{"compound": "amorphous ternary oxide containing gallium and zinc in a mole ratio of 1 to 1", "system": "O atom (bonded to 1 Ga and 3 Zn; 3.07 Å from the defect) at interstitial H (charge +1; as a hydroxyl; nearest metals Ga at 2.4 Å, Zn at 2.6 Å, Zn at 2.6 Å, Ga at 2.6 Å and Zn at 2.7 Å)", "method": "HSE06 on r²SCAN geometries", "remark": "such values missed their lab check; a learned potential made the glass", "¹⁷O QCC (C_Q) [MHz]": 2.18}
{"compound": "aqueous Al(OH)F(H2O)-NHAl(OH)2(H2O) + HCl reaction (Al–N cleavage, AlN cluster model)", "system": "3 extra explicit H2O, [preassociated etchant] = 1 M, via initial coordination of the entering group to the metal", "method": "ωB97M-V/SMD//B3LYP-D4", "remark": "this method missed its lab check; the metal has fewer neighbors than in many solids, so may react far more easily than its film; the metal may hold too few waters; ωB97M-V's barriers on metals are below measured ones; forms with a further bridge, which can be much lower, were left out", "ΔG‡(25 °C, largest rise from reactants or any earlier minimum) [kJ mol⁻¹]": 87.6, "base-10 logarithm of the per-bond Eyring rate in s⁻¹ at 25 °C and a pre-associated etchant concentration of 1 mol L⁻¹": -2.6}
{"compound": "near-interface V_N in a pseudomorphic Al0.25Ga0.75N/GaN(0001) heterostructure", "system": "6.2 Å into the GaN from interface 2, the N face, (000-1), of GaN against Al0.25Ga0.75N, total charge +2, reaction: H in the N vacancy → the vacancy + H on a nearby anion", "method": "HISS + transition-state theory with a kT/h prefactor", "remark": "one path at one site in one model; the products have a lower arrangement; not checked against measurements", "log10 of the backward rate constant in s⁻¹, including ZPE correction, at 125 °C": 2.4, "log10 of the backward rate constant in s⁻¹, including ZPE correction, at 400 °C": 6.9}
{"compound": "SiO2 on the polar faces of 4H-SiC (model 4)", "system": "Si atom (bonded to 4 C at 1.87 to 1.92 Å; 2.9 Å from the defect's centre; 3.2 Å into the 4H-SiC from the interface at the Si face (0001) of 4H-SiC) at a regular C-C bond with added O (charge 0; 0.5 Å into the 4H-SiC from the interface at the Si face (0001) of 4H-SiC) in a stack", "method": "r²SCAN ΔSCF on HSE06 geometries", "remark": "atoms' shifts narrowly missed their lab check; one small model of the interface; a bond of the stack has broken; the named bond stays whole, and another breaks; the frozen core made Si's shifts 12% too large in test molecules", "Si 2p XPS peak shift toward higher binding energy relative to the mean line inside defect-free 4H-SiC [eV]": 0.00}
{"compound": "H_i in a-In-Ga-Zn-O (In:Ga:Zn = 5:1:6)", "system": "realization no. 3 of the 162-atom cell, electron chemical potential at the CBM, atomic reference ½H2", "method": "HSE06 (relaxed in HSE06)", "remark": "a learned potential made the glass; the activation energy is too high, to judge by measurements", "E_f + Em (lowest formation energy, long-range migration barrier), q = +1 [eV]": -0.14}
{"compound": "aqueous cleavage of the Si-N bond of Si(OPO(OH)2)(OH)2-NHSiH3 (a cluster model of nitride in phosphoric acid) by HF with H3PO4", "system": "microsolvated by 3 additional H2O, c(preassociated etchant) = 1 mol/L, associative path", "method": "r²SCAN-D4/SMD//B3LYP-D4", "remark": "this method missed its lab check; ωB97M-V's Si-N barriers are far below those from measured etch rates", "free energy of activation ΔG_act (25 °C, max. rise from reactants or any prior minimum, even off-path) [kJ mol⁻¹]": 58.0, "base-10 logarithm of the per-bond Eyring rate in s⁻¹ at 25 °C and a pre-associated etchant concentration of 1 mol L⁻¹": 2.6}
{"compound": "reaction C2H2* → 2 CH* on Sc/Si-terminated ScSi(010) (axes c < a < b)", "method": "optB88-vdW//rev-vdW-DF2", "remark": "not checked against measurements", "ΔEr (each adsorbed species calculated separately) [eV]": 0.20}
{"compound": "Rh_6/α-cristobalite SiO2(101) with 4.9 single Si–OH groups per nm²", "system": "lowest-lying isomer found, unreacted with the support", "method": "HSE06+D3(BJ)//r²SCAN+rVV10", "remark": "the same calculation in r2SCAN+rVV10 missed its lab check; may include a change of the surface itself; the intact adatom is only metastable", "energy gain per atom on clustering of isolated adatoms (positive if clustering is favorable) [eV]": 1.61}
{"compound": "gas-phase dissociative ionization e⁻ + La(NH2)(OiPr)2 → La(OiPr)2 + NH2⁺ + 2 e⁻", "method": "ωB97M-V//ωB97X-D3(BJ)", "remark": "not checked against measurements", "0 K thermochemical threshold energy [eV]": 15.03}
{"compound": "a free-standing (010) film of 6 cation layers cut from monoclinic (P21/c) ZrO2", "system": "with 2 H2O taken up on each face per 27 Å² cell", "method": "r²SCAN+rVV10", "remark": "not checked against measurements; sensitive to the arrangement of H; the k-mesh can miss a band edge", "ionisation energy (mean of both faces) [eV]": 6.13, "E_vac − E_CBM averaged over both faces [eV]": 1.87}
{"compound": "amorphous indium gallium zinc oxide with an atomic ratio of In:Ga:Zn = 5:1:3", "system": "O atom (bonded to 3 In and 1 Zn; 3.97 Å from the defect) at an O vacancy holding two H (charge 0; as two H on metals; the missing O was bonded to 2 In, 1 Ga and 1 Zn; nearest metals Zn at 2.1 Å, Ga at 2.1 Å, In at 2.2 Å, In at 2.3 Å and In at 3.4 Å)", "method": "HSE06 on r²SCAN geometries", "remark": "such values missed their lab check; a learned potential made the glass", "¹⁷O QCC (C_Q) [MHz]": 2.27}
{"compound": "Si0.5Ge0.5(100)-(2×1):Cl (one Cl per dimer atom)", "system": "etch step (*Ge)(*Si)GeCl2 → the surface without it + GeCl2(g) (GeCl2 leaving; once the site has reacted with 1 HCl), at the Ge that starts bonded to Cl at 2.17, Cl at 2.18, Si at 2.41 and Ge at 2.45 Å, whose 2.41 Å bond breaks, whose 2.45 Å bond breaks, 1.22 nm² cell", "method": "rev-vdW-DF2//r²SCAN+rVV10", "remark": "not checked against measurements; includes the strain of a crowded layer; one random arrangement of the alloy", "ΔE to the adsorbed products, before desorption [eV]": 0.74}
{"compound": "Sn_Ir at the Σ5 (310)[001] STGB of CsCl-type IrAl", "system": "Ir substitutional site, 2.1 Å off the boundary plane, 1 solute/0.85 nm²", "method": "r2SCAN meta-GGA", "remark": "not checked against measurements", "E_seg relative to a substitutional site in bulk IrAl (negative if bound) [eV]": -1.63}
{"compound": "extra hydrogen atom in an interstitial position near the boundary between SiO2 (amorphous) and MoS2 (monolayer)", "system": "0.4 Å into the monolayer MoS2 from interface 1, bonded to 1 O at charge +1, bonded to 1 S at charge -1, Fermi level at the VBM of monolayer MoS2, against H2 molecules", "method": "r²SCAN+rVV10", "remark": "one site in one model; not checked against measurements", "ΔHf (q = 0) [eV]": 1.53, "ΔHf (q = -1) [eV]": 3.06}
{"compound": "reaction Ru(C6H6)(chd)* → Ru(chd)* + C6H6* on Ru(10-15) precovered with 5.9 NH per nm²", "system": "1.69 nm² cell, chd: 1,3-cyclohexadiene", "method": "optB88-vdW//rev-vdW-DF2", "remark": "the same calculation in rev-vdW-DF2 missed its lab check on clean surfaces' barriers; the layer rearranges into a higher form than its reference, and a lower one may exist; the search may have missed a lower arrangement of the layer", "reaction barrier measured from the adsorbed reactant [eV]": 0.55, "apparent activation energy relative to the gas-phase reactant [eV]": -1.56}
{"compound": "amorphous In-Zn oxide (In:Zn = 1:2)", "system": "In atom (with a share of the trapped electrons; neighbours O at 2.11, 2.21 and 2.22 Å; nearest metal Zn at 2.61 Å; 2.76 Å from the defect) at interstitial H (charge -1; as a hydroxyl; nearest metals In at 2.5 Å, In at 2.6 Å, In at 2.8 Å, In at 2.9 Å and In at 3.3 Å)", "method": "HSE06 ΔSCF on r²SCAN geometries", "remark": "not checked against measurements; a learned potential made the glass; metals trap two of the electrons, and in HSE06 such forms are almost never as stable as charge +1; includes a lasting rearrangement of the glass; without the cell's charged background, about 0.2 eV higher per unit of positive charge", "In 3d binding energy relative to the average for indium in the defect-free film [eV]": -0.06}